Calculated properties

Q: What does DFT-r2SCAN give for Hf2MnNi3 intermetallic [R-3m]?
A: The density ρ is 11.60 g/cc, the mean distance to the closest neighbouring atom is 2.588 angstrom, the unit-cell parameter a is 4.939 angstrom, the c is 11.96 angstrom and the ⟨d⟩ from the Ni site to its 6 NNs is 2.463 angstrom.

Q: What does EAM (force field) give for TaMo8 intermetallic [I4/mmm] (+1% biaxial strain in the (100) plane)?
A: The strain-induced change in total energy is 4.504 meV atom⁻¹ and the average in-plane stress (σxx + σyy)/2 (tensile > 0) is 4.514 GPa.

Task: estimate the DFT-PBEsol result for the cadmium scandium oxide CdSc2O4 [P-42m].
Answer: K0 76 GPa

Task: estimate the PET-OMAD-S (machine-learned potential) result for Al8P3Sb5 [P3m1].
Answer: volume per atom 26 A^3/atom

Q: What does HSE06+D3(BJ) give for Se [P-1] (at 1 GPa)?
A: The calculated E_gap is 1.6 eV.
Experimentally, Se (grey selenium) at ambient pressure has a band gap of 1.8 eV (300 K).

Q: What does DFT-r2SCAN give for Al1 C1 Hf4 N4 [I4mm]?
A: The calculated E_gap is 0.0 eV.

Task: estimate the DFT-HSE06 result for Al4NP2Sb [Amm2] (+4.5% shear strain between [010] and [001]).
Answer: calculated E_gap 0.0 eV

Task: estimate the MN12-SX result for Ag1 Mg3 Rh1 Y3 Zn1 [P-6] (remark: doubtful).
Answer: density of states within about 0.2 eV of the Fermi energy 0.634 states/eV per atom

Task: estimate the MACE-MPA-0 (machine-learned potential) result for Ti5Ni6Al intermetallic [Immm] (on the lattice of Ti5Ru6Al).
Answer: arithmetic mean of the Voigt and Reuss shear moduli 26.19 GPa, VRH-averaged elastic modulus E 72.51 GPa, Poisson's ratio νH in the Hill approximation 0.384, longitudinal acoustic velocity (polycrystalline average) 4.840 km s⁻¹, shear sound speed (polycrystalline) 2.099 km s⁻¹ and Debye temperature ΘD from the average sound velocity 290.2 K

Q: What does HISS give for CuAg4Zn4 [I4/mmm]?
A: The density of states within about 0.2 eV of the Fermi energy is 0.213 states/eV per atom.

Task: estimate the DFT-PBEsol result for TaNbCr2Co2 intermetallic [Imm2].
Answer: formation energy -0.2 eV atom⁻¹

Task: estimate the PET-MAD-S 1.6 (machine-learned potential) result for the magnesium beryllium zinc telluride Mg2BeZn2Te5 [I-4m2].
Answer: formation energy -0.7 eV atom⁻¹